First-principles data

amorphous InGaZnO4, O atom (bonded to 2 In and 1 Zn; 2.89 Å from the defect) at an O vacancy holding one H (charge -1; as H on metal; the missing O was bonded to 3 In and 1 Ga; nearest metals In at 1.6 Å, In at 1.8 Å, In at 2.2 Å, Zn at 3.5 Å and Ga at 3.6 Å) by r2SCAN (remark: not checked against measurements; a learned potential made the glass; metals trap two of the electrons, and in HSE06 such forms are almost never as stable as charge +1; without the cell's charged background, about 0.2 eV higher per unit of positive charge; with the core hole its sign may differ) → ΔEB(O 1s, initial state) with respect to the pristine-film O average -0.50 eV, initial-state ΔBE(O 1s) vs. the same atom without the defect -0.18 eV